DFT results

Zn2Be2STe3 (R3m, #160) by PET-OMat-S (machine-learned potential) => stiffness matrix element C44 27.91 GPa, VRH Poisson's ratio 0.252, longitudinal sound velocity vl (polycrystalline) 4.388 km/s, aggregate shear-wave velocity VS 2.527 km/s, Debye temperature derived from elastic moduli 290.8 K
Ga3CuAs2Se2 (P-4m2, #115) by SCAN (remark: doubtful: it includes the strain energy of another functional's geometry) => heat of formation -0.44 eV/atom
Hf2Co6B (Fm-3m), +1.5% biaxial strain in the (001) plane by PBEsol => strain energy per atom 4.870 meV atom⁻¹, average in-plane stress (tensile positive) 4.701 GPa
Pd3Mn2Fe2 (R3m, #160) by MACE-MPA-0 (machine-learned potential) (remark: not the ground state) => lowest ω_opt(Γ) (< 0 if imaginary) 42.06 cm⁻¹
TiGeSe (P4/nmm, #129), ε_[100] = +0.5%, uniaxial by BEEF-vdW => strain energy per atom 0.209 meV atom⁻¹, stress along the uniaxial loading direction (positive for tension) 0.848 GPa
Sn5STe4 (R3m, #160) by SevenNet-l3i5 (machine-learned potential) (remark: without LO-TO splitting) => highest phonon wavenumber at q = 0 (without LO–TO splitting) 178 cm⁻¹
CsY2TlS4 (P-6m2), on the lattice of CsY2TlSe4 by WC => theoretical direct gap Eg,dir 2.536 eV
MgHg2ZnS4 (R3m) by PBEsol => Debye temperature derived from elastic moduli 214.5 K
SnPb3S4 (Cmmm, #65), 4.5 GPa by LDA => theoretical energy band gap 0.00 eV
2H-YCuO2 (P63/mmc), -1.5% biaxial strain in the (0001) plane by r2SCAN => volume per atom 15.0 A^3/atom
Ni2Co (C2/m, #12), ε_[010] = -2%, uniaxial by MEAM (force field) => strain energy per atom 2.282 meV atom⁻¹, stress along the uniaxial loading direction (positive for tension) -3.276 GPa
RhAuGeS4 (Imma, #74) by PBEsol => volume per atom 18.3 A^3/atom